Sc3Ga2Al3P8 in Cmm2, no. 35 (-0.8% biaxial strain in the (001) plane) was studied in DFT-r2SCAN, where its conduction-band effective mass equals 0.37 mₑ.

K8NaLi3P4 in Imm2 was studied in DFT-r2SCAN, where its conduction-band effective mass equals 0.22 mₑ.

KYIn2I6 in R3, no. 146 was studied in DFT-PBEsol (remark: doubtful), where its conduction-band effective mass equals 1.56 mₑ.

C12H8AuN5O3 in C2, no. 5 (+0.75% biaxial strain in the (001) plane) was studied in r²SCAN+D3(BJ), where its conduction-band effective mass equals 3.63 mₑ.

Within GLLB-SC, Cd4GeSiO8 in P2/m (+1.6% biaxial strain in the (010) plane) is found to have a conduction-band effective mass of 0.23 mₑ.

C8H6N2O2Se4 in P-1, no. 2 (+1.6% biaxial strain in the (100) plane) was studied in mTASK (remark: doubtful), where its conduction-band effective mass equals 1.23 mₑ.

Zn3Hg5S8 in Pm was studied in mBJ, where its conduction-band effective mass equals 0.18 mₑ.

Within rVV10, C9H7P3 in P-1, no. 2 is found to have a conduction-band effective mass of 1.58 mₑ.

C4H4N8 in P21/c, no. 14 (at 1.5 GPa) was studied in BEEF-vdW, where its conduction-band effective mass equals 1.75 mₑ.

B1 AlN (-1.5% uniaxial strain along [001]) was studied in DFT-PBEsol, where its conduction-band effective mass equals 0.40 mₑ.

Within r²SCAN+rVV10, ZrS2 in P63mc, no. 186 (-0.5% biaxial strain in the (0001) plane) (remark: doubtful: the result may have an error that comes from the set-up or the analysis) is found to have a conduction-band effective mass of 0.74 mₑ.

Ca2CdPSb in Cmc21 (-1% uniaxial strain along [100]) was studied in DFT-PBEsol (remark: doubtful), where its conduction-band effective mass equals 0.29 mₑ.

Within DFT-r2SCAN, NaAlS2 in R-3m (on the lattice of AgAlS2) is found to have a conduction-band effective mass of 0.32 mₑ.

Within HSEsol, ordered PbHgSe0.5Te1.5 in P-4m2, no. 115 (remark: doubtful) is found to have a conduction-band effective mass of 0.88 mₑ.

PbMgF4 in Cmcm, no. 63 was studied in DFT-r2SCAN, where its conduction-band effective mass equals 0.75 mₑ.

C4H4TlI3N2 in P-1, no. 2 (at 4 GPa) was studied in HSEsol (remark: doubtful), where its conduction-band effective mass equals 0.75 mₑ.

Ba2OTe in P4/nmm, no. 129 (-3% biaxial strain in the (001) plane) was studied in optB86b-vdW, where its conduction-band effective mass equals 0.36 mₑ.

C6H4ClNO2 in P-1, no. 2 (at 1.5 GPa) was studied in rVV10, where its conduction-band effective mass equals 1.30 mₑ.

Na2AgAsSeS3 in Cm, no. 8 was studied in DFT-PBEsol (remark: doubtful), where its conduction-band effective mass equals 0.50 mₑ.

Within DFT-r2SCAN, CdSbTe2Cl in C2/m, no. 12 is found to have a conduction-band effective mass of 0.21 mₑ.

Ba4Ga6O12S in I-43m, no. 217 was studied in DFT-PBEsol, where its conduction-band effective mass equals 0.41 mₑ.

Within DFT-r2SCAN, Na6Si2O7 in P2/c, no. 13 (+2% biaxial strain in the (001) plane, other dimensions held) is found to have a conduction-band effective mass of 0.49 mₑ.

ordered PbS0.75Se0.25 in Amm2, no. 38 was studied in DFT (LDA), where its conduction-band effective mass equals 0.22 mₑ.

Within DFT-r2SCAN, AgSc4AlSe8 in P-42m, no. 111 (-2.4% uniaxial strain along [100]) is found to have a conduction-band effective mass of 2.95 mₑ.

Within DFT-r2SCAN, Sr2BiAsO2Te3 in Cm is found to have a conduction-band effective mass of 0.34 mₑ.

Within optB88-vdW, CsGeO6Cl in P312, no. 149 (-0.8% uniaxial strain along [11-20]) is found to have a conduction-band effective mass of 0.66 mₑ.

Within rev-vdW-DF2, InGaS2Se in Cmc21, no. 36 is found to have a conduction-band effective mass of 0.15 mₑ.

Within DFT-PBEsol, chalcopyrite CuBSe2 (at 6 GPa) is found to have a conduction-band effective mass of 0.41 mₑ.

Within vdW-DF-cx, BaCaNH in P63mc, no. 186 (remark: doubtful) is found to have a conduction-band effective mass of 3.02 mₑ.

C14H14I6Sn in Cc was studied in DFT-r2SCAN, where its conduction-band effective mass equals 0.44 mₑ.

Within DFT-PBEsol, Al4Se4TeS in Pmm2 (+3% biaxial strain in the (100) plane) is found to have a conduction-band effective mass of 0.24 mₑ.

KInCl3 in R3 was studied in DFT (LDA), where its conduction-band effective mass equals 0.53 mₑ.